First-principles data

amorphous InGaZnO4 surface model (OH coverage = 6.9 nm⁻²), band of the Ga-O stretch of O bonded to Ga and Si (mixed with the Si-O stretch of O bonded to Ga and Si; 2 modes per cell) at the reacting site after the step O-H* + O-SiH2(NEt2)* → (O)2SiH2* + HNEt2 (earlier: SiH2(NEt2)2 binds at O-H and loses NEt2 as HNEt2), 1.2 nm² cell by DFT-PBEsol (remark: not checked against measurements; one small patch, and a learned potential made the glass; the product may have lower forms) → integrated IR absorption intensity per cell, polarised along the surface normal 15 km/mol
β-Si3N4(0001) with NH2 and NH coverages of 6.0 and 6.0 nm⁻², band of the scissor of NH2 bonded to Hf (mixed with the scissor of NH2 bonded to Hf and Si; 2 modes per cell) at the reacting site after the step N-H* + N-Hf(NH2)3* → (N)2Hf(NH2)2* + NH3 (earlier: HfCl4 binds at N-H and loses Cl as HCl, then NH3 replaces the grafted group's Cl with NH2, releasing HCl (three times)), 1.5 nm² cell by rev-vdW-DF2 (remark: not checked against measurements; the product may have lower forms) → integrated IR absorption intensity per cell, polarised along the surface normal 68 km/mol